[HSE06] chalcopyrite InLiTe2 (110), 9.2 Å slab: calculated band gap = 2.43 eV; vs measured: bulk InLiTe2 (chalcopyrite, I-42d): band gap 1.46 eV
[LDA] Al2As2InP (100) (space group I-4m2, No. 119), 6.1 Å slab (remark: doubtful: the gap is so narrow that the bands may be crossed or inverted): calculated band gap = 0.11 eV
[SCAN] B2NbO8Ta (space group I-4m2, No. 119): calculated band gap = 3.43 eV
[LDA] GeSi (010) (space group Pmm2, No. 25), H-terminated 13.9 Å slab: calculated band gap = 0.85 eV; vs measured: Si0.5Ge0.5 (alloy, amorphous): optical gap 1.45 eV (film, hydrogenated a-Si,Ge:H, about 50 at.% Ge, glow discharge, Tauc plot)